Simulation summary

Task: estimate the SevenNet-l3i5 (machine-learned potential) result for ordered Hf1.5Zr0.5N (Amm2) (-1.5% (100) biaxial strain).
Answer: cell volume per atom 15.5 Å^3/atom